DFT (PBE) predicts that a neutral interstitial H atom in B1 tantalum(IV) carbide (32-atom supercell, Ta-rich conditions) has a defect formation energy of 2.04 eV.